Simulation summary

Calculations on C15 HfZn$_{2}$ with r2SCAN+rVV10 yield a principal EFG component V$_{zz}$ at Zn of 3.52 10²¹ V/m², an EFG asymmetry parameter η at Zn of 0.00, a highest ⁶⁷Zn NQR frequency of 3.12 MHz and a quadrupole coupling constant of ⁶⁷Zn of 10.38 MHz.